We ran PBEsol on interstitial O at the Σ3 (111)[1-10] symmetric tilt grain boundary in CsCl-type RhAl (one solute atom per 0.61 nm²) (remark: not checked against measurements) and found that its ground-state-site segregation energy from an interstitial site in bulk RhAl (negative if energetically favourable) is -1.20 eV.

We ran transition-state theory on rev-vdW-DF2//r²SCAN+rVV10 on the reaction Mo(MeCp)(CO)2(NO) → Mo(MeCp)(CO)(NO)* + CO* (Mo(MeCp)(CO)2(NO) = dicarbonyl(methylcyclopentadienyl)(nitrosyl)molybdenum) on bare Pt(111) (1.07 nm² cell, gas at 10 Pa) (remark: this method missed its lab check on sticking probabilities; a lower path may exist; its electronic state is in doubt; with estimated vibrations) and found that its log10 of the site-normalised net rate (s⁻¹) at 150 °C, parallel reactions not considered is 4.2, its log10 of the site-normalised net rate (s⁻¹) at 250 °C, parallel reactions not considered is 4.2, its log10 of the site-normalised net rate (s⁻¹) at 350 °C, parallel reactions not considered is 4.1 and its log10 of the site-normalised net rate (s⁻¹) at 450 °C, parallel reactions not considered is 4.1.

When oxygen vacancy near the a-Al2O3/a-InGa3Zn2O8 interface (a-Al2O3 side, 3.0 Å from interface 1, site with 3 Al nearest neighbors) is calculated with HSE06 (remark: one site in one model), the M_tot (spin) for charge state +2 is 0.00 Bohr magnetons and the minimum aluminum–aluminum separation across the vacancy in the +2 charge state is 3.20 Å.

When the gas-phase dissociation Hdmap⁺ → (CH3)2NCH2CHCH3⁺ (rearranged) + OH (parent molecule: 1-dimethylamino-2-propanol) is calculated with ωB97M-V//ωB97X-D3(BJ) (remark: not checked against measurements), the 0 K dissociation energy is 1.37 eV.

We ran r²SCAN+rVV10//rev-vdW-DF2 on CH2OH(ads) → HCHO(ads) + H(ads) on Si-terminated IrSi(011) (axes b < a < c) (remark: the same calculation in rev-vdW-DF2 missed its lab check) and found that its activation energy from the adsorbed reactant is 0.50 eV.

When the product complex of the gas-phase silylation Ru(EtCp)(dmpd) + SiH4 → Ru(SiH3)(dmpd) + EtCpH (singlet; EtCpH: 1-ethylcyclopentadiene, dmpd: 2,4-dimethylpentadienyl) is calculated with PBE0-D3(BJ)//ωB97X-D3(BJ) (remark: not checked against measurements), the enthalpy at 298 K with respect to the infinitely separated reactants is -5.8 kJ mol⁻¹.

We ran r2SCAN on an In atom (bonded to 6 O; 2.52 Å from the defect) at an O vacancy (charge +2; the missing O was bonded to 4 In; nearest metals In at 2.0 Å, In at 2.2 Å, In at 2.5 Å, Ga at 3.2 Å and In at 3.5 Å) in indium gallium oxide (amorphous, 1 In per 2 Ga) (remark: such values missed their lab check, which had only other elements; a learned potential made the glass; includes a lasting rearrangement of the glass; the sign means little, as η is near 1) and found that its quadrupole coupling constant C_Q of ¹¹⁵In is -284 MHz and its asymmetry parameter of the nuclear quadrupole interaction is 0.93.

We ran r²SCAN+rVV10//rev-vdW-DF2 on the reaction Ru(cymene)(chd)* → Ru(chd)* + cymene* on Ru(10-15) (chd: 1,3-cyclohexadiene, cymene: p-cymene) (remark: this method puts whole depositions too far uphill) and found that its ΔE_rxn (species adsorbed separately) is -0.72 eV.

When a Si atom (in C3H7Cl2Si; bonded to C and 2 Cl, and to O of the surface) of reacted Si(nPr)Cl3 (split into C3H7Cl2Si (on O) and Cl (on Hf)) on amorphous HfO2 with a surface OH density of 6.7 nm⁻² (at a coverage of 0.84/nm²) is calculated with PBEsol ΔSCF on r²SCAN+rVV10 geometries (remark: its lab check passed, but had no case like this; one small patch, and a learned potential made the glass; other products may be lower), the binding energy E_b of the silicon 2p3/2 level with respect to the vacuum level of the surface without adsorbates (calibrated to one measured line) is 106.85 eV.

When chlorine trapped by the aluminum vacancy in AlSc [Pm-3m, No. 221] (Cl coordination: 1 Al + 4 Sc, incl. E_f(V_Al) vs. elemental Al, Cl source: HCl, H2 released) is calculated with RPBE on rescaled r²SCAN geometries (remark: not checked against measurements), the E_sol (no ZPE) is 1.43 eV and the E_sol incl. r2SCAN ZPE is 1.43 eV.

When α-cristobalite SiO2(101) (4.9 single silanols per nm²) with adsorbed ZrBr4 (non-dissociative adsorption, θ = 0.61 nm⁻²) is calculated with r²SCAN+rVV10, the surface deformation energy is 0.54 eV, the ΔE_def of the adsorbate is 1.10 eV, the adsorbate-slab interaction energy, excluding deformation energies is -2.74 eV, the ΔE_c,nl on adsorption (nonlocal dispersion term) is -0.50 eV, the adsorption-induced change in zero-point energy is 0.02 eV and the highest harmonic vibrational frequency of the adsorbate is 297 cm^-1.

When the etch step (*Si)2(*SiH)SiF + H2O(g) → (*Si)(*SiH)SiF(OH) + *SiH (H2O breaking the Si-Si back bond) on Si(100)-(2×1), with one H on each dimer atom (1.18 nm² cell) is calculated with ωB97M-V//r²SCAN+rVV10 (remark: not checked against measurements), the pre-reaction adsorption energy, negative for a bound state is -0.37 eV and the reaction energy relative to the separated reactants is -0.48 eV.

When the decomposition AlH(CH3)I* → AlH(CH3)* + I* over Al-terminated γ-TiAl(110) is calculated with optB88-vdW//rev-vdW-DF2 (remark: this method puts whole depositions too far uphill), the ΔE_rxn (species adsorbed separately) is 0.05 eV.

When an O atom (bonded to 2 In and 1 Ga; to 3 In and 1 Ga without the defect; 3.36 Å from the defect) at interstitial H (charge -1; as a hydroxyl; nearest metals Zn at 2.5 Å, In at 2.7 Å, In at 2.7 Å, In at 2.9 Å and Ga at 3.1 Å) in amorphous phase of In-Ga-Zn-O with 4:2:3 cation stoichiometry is calculated with r2SCAN (remark: such values missed their lab check; a learned potential made the glass; it may ionize in a larger cell; metals trap two of the electrons, and in HSE06 such forms are almost never as stable as charge +1; the sign means little, as η is near 1), the electric quadrupole coupling constant C_Q of the O-17 nucleus is -3.99 MHz and the asymmetry parameter of the nuclear quadrupole interaction is 0.97.

When W(C2H5)Cl5 on the (110) surface of tungsten is calculated with RPBE//rev-vdW-DF2 (remark: the same calculation in rev-vdW-DF2 missed its lab check; some starts fell apart, so it may be short-lived), the formation energy referenced to solid W and gas-phase CH4, HCl and H2 is 0.02 eV.

When an O atom (bonded to 1 In, 1 Ga and 1 Zn; 2.95 Å from the defect) at interstitial H (charge -1; as a hydroxyl; nearest metals Ga at 2.4 Å, In at 2.7 Å, In at 2.8 Å, Zn at 3.0 Å and In at 3.0 Å) in amorphous phase of In-Ga-Zn-O with 1:1:2 cation stoichiometry is calculated with r2SCAN (remark: such values missed their lab check; a learned potential made the glass; it may ionize in a larger cell; metals trap two of the electrons, and in HSE06 such forms are almost never as stable as charge +1; includes a lasting rearrangement of the glass), the electric quadrupole coupling constant C_Q of the O-17 nucleus is 5.07 MHz and the asymmetry parameter of the nuclear quadrupole interaction is 0.21.

When the reaction Al(N(CH3)2)3* → Al(N(CH3)2)2* + N(CH3)2* on Al/Co-terminated CoAl(110) is calculated with rev-vdW-DF2 (remark: the program warned about an electronic state; the barrier may be far too high, as the path may not begin at the reactant's lowest pose), the Al–N distance in the transition state, breaking bond is 2.27 Å, the absolute value of the transition-state imaginary frequency, frozen slab is 109 cm^-1, the net Bader charge of the adsorbate at the transition state is -0.04 e and the ΔZPE‡ (forward) is 0.01 eV.

We ran ωB97M-V/SMD//B3LYP-D4 on the aqueous Y(OH)F(H2O)-OY(OH)2(H2O) + HF + H3O⁺ reaction (Y–O cleavage, Y2O3 cluster model) (3 extra explicit H2O, [preassociated etchant] = 1 M, via initial coordination of the entering group to the metal) (remark: this method missed its lab check; the change with temperature is unreliable; rough, as its top isn't a saddle; the metal has fewer neighbors than in many solids, so may react far more easily than its film; the metal may hold too few waters; ωB97M-V's barriers on metals are below measured ones; forms with a further bridge, which can be much lower, were left out) and found that its largest free energy barrier at 80 °C measured from the reactants or any preceding minimum is 54.8 kJ mol⁻¹ and its log₁₀(k_TST/s⁻¹) per bond (80 °C, [preassociated etchant] = 1 M) is 4.8.

We ran r²SCAN+rVV10 on one aluminum atom on a free-standing, defect-free graphene sheet (where the atom settles on the sheet) and found that its net atomic charge of Al from Bader analysis is 0.84 e and its minimum Al–C separation is 2.53 Å.

We ran HSE06 (partly with r²SCAN force constants) + T-matrix and Boltzmann transport on N on O's site in β-Ga2O3 [C2/m] (threefold (two tetrahedral Ga neighbors) O site, charge -1, no free-carrier scattering, 1e20 defects/cm³, averaged over directions) (remark: the same calculation in r2SCAN missed its lab check on dopants that give free carriers; the defect's scattering is probably a little low) and found that its LTC at 300 K with a 20 nm boundary MFP is 5.45 W/(m K), its LTC at 300 K with a 100 nm boundary MFP is 8.72 W/(m K) and its LTC at 300 K with a 1000 nm boundary MFP is 13.1 W/(m K).

We ran HSE06 on r²SCAN geometries on an O atom (bonded to 2 In, 1 Ga and 1 Zn; 2.93 Å from the defect) at an O vacancy holding two H (charge +2; as one H on metal and a hydroxyl; the missing O was bonded to 4 In; nearest metals In at 2.0 Å, In at 2.3 Å, In at 2.4 Å, In at 2.7 Å and In at 3.6 Å) in amorphous In-Ga-Zn oxide (In:Ga:Zn = 2:1:1) (remark: such values missed their lab check; a learned potential made the glass) and found that its electric quadrupole coupling constant C_Q of the O-17 nucleus is -2.58 MHz.

We ran PBEsol ΔSCF on HSE06 geometries on the mean line of the regular O atoms inside the amorphous Al2O3 in a stack of a-Al2O3-coated a-SiO2 (remark: one small model of the interface) and found that its O 1s peak position (binding energy, amorphous Al2O3 VBM at zero, calibrated to one experimental peak) is 529.80 eV.

When AlMe2Cl adsorbed on bare β-Si3N4(10-10) (coverage 0.76 per nm², reacted: split into AlCH3 (on N), CH3 (on Si) and Cl (on Si), 1 Al-C and 1 Al-Cl bonds opened) is calculated with RPBE-D3//r²SCAN+rVV10 (remark: not checked against measurements; counts from the monomer, though the vapour can be largely dimers), the ΔE_ads, reactive, from the gas phase (exothermic < 0) is -6.86 eV.

We ran ωB97M(2)//PBE0-D3(BJ) on the gas-phase reaction Cu(OiPr) → CuH + Me2CO (remark: not checked against measurements) and found that its reaction enthalpy ΔH_r at T = 298 K is 47.2 kJ mol⁻¹.

When C2H2 adsorbed on the Rh(111) surface precovered with 6.0 × 10^14 CO/cm² (cell cross-section 1.01 nm^2) is calculated with RPBE//rev-vdW-DF2 (remark: the same calculation in rev-vdW-DF2 missed its lab check on clean surfaces), the ΔE_ads (negative for stable adsorption) is -1.91 eV and the weakening of adsorption relative to the clean surface (positive if weaker) is 0.18 eV.

When the point defect Ni_Sr in cubic strontium titanium trioxide [Pm-3m, No. 221] is calculated with DD-RSH-CAM, the minimum Ni–O interatomic distance in charge state +2 is 2.04 Å, the distance of the Ni atom from the lattice site, charge +2 is 0.95 Å, the minimum Ni–O interatomic distance in charge state +1 is 2.00 Å, the distance of the Ni atom from the lattice site, charge +1 is 1.01 Å, the minimum Ni–O interatomic distance in charge state 0 is 1.97 Å and the distance of the Ni atom from the lattice site, charge 0 is 1.16 Å.

When an O atom (bonded to 3 Ga; 3.19 Å from the defect) at an O vacancy holding two H (charge +2; as one H on metal and a hydroxyl; the missing O was bonded to 2 Ga and 1 Zn; nearest metals Ga at 1.7 Å, Ga at 2.1 Å, Zn at 2.2 Å, Zn at 3.3 Å and Zn at 3.5 Å) in gallium zinc oxide (amorphous, 1 Ga per 1 Zn) is calculated with HSE06 on r²SCAN geometries (remark: such values missed their lab check; a learned potential made the glass), the electric quadrupole coupling constant C_Q of the O-17 nucleus is 5.58 MHz.

We ran HISS on the point defect Si_N in GaN (gallium mononitride) (spin magnetic moments of 1 and 0 μB in charge states +4 and +3, respectively, metastable in charge state +4) (remark: it has rearranged away from the named sites; one charge is never the lowest (negative U); the same atoms are lower as another defect; an unsure charge correction; such barriers missed their lab check, and real ones can be far lower) and found that its classical activation energy for electron capture at charge +4, from the CC diagram is 2.07 eV, its Marcus electron-capture barrier, q = +4 is 1.88 eV, its classical hole-capture energy barrier from the crossing of the configuration-coordinate curves, initial charge +3 is 0.04 eV and its non-radiative hole-capture barrier by Marcus theory, starting from charge state +3 is 0.03 eV.

When the gas-phase reaction W(vinyl)F5 → WF5 + vinyl is calculated with PBE0-D3(BJ) (remark: not checked against measurements), the bond dissociation enthalpy, ΔH_298 is 230.8 kJ mol⁻¹ and the entropy of reaction, ΔS_rxn (T = 298 K, P = 1 bar) is 188 J/(mol K).

We ran r²SCAN+rVV10 on one Fe atom on free-standing monolayer GaSe with one Se vacancy in the upper face (at the transition state for passing through) and found that its height above the mid-plane of the sheet is -1.31 Å, its net atomic charge of Fe from Bader analysis is 0.46 e, its atomic moment of iron by Hirshfeld analysis is 2.40 Bohr magnetons, its net magnetic moment (spin) is 2 Bohr magnetons, its minimum Fe–Ga separation is 2.35 Å and its minimum Fe–Se separation is 2.50 Å.

When gaseous Rh(cod)⁻ (singlet, anion of: (1,5-cyclooctadiene)rhodium) is calculated with r²SCAN-D4//ωB97X-D3(BJ) (remark: a ground state's spin is unsure), the ΔE_elec(triplet − singlet) is -0.17 eV.

When a surface N atom (bonded to 5 Ti, and to Si of the adsorbate; level with the adsorbate-free surface's top heavy atom) beside intact adsorbed SiH4 on pristine TiN(100) (at a coverage of 0.86/nm²) is calculated with PBEsol ΔSCF on r²SCAN+rVV10 geometries (remark: its lab check passed, but had no case like this), the binding energy of the N 1s photoemission line (zero at the Fermi level, calibrated using one measured line) is 397.68 eV and the E_B(N 1s) − E_B(substrate N 1s) is 0.24 eV.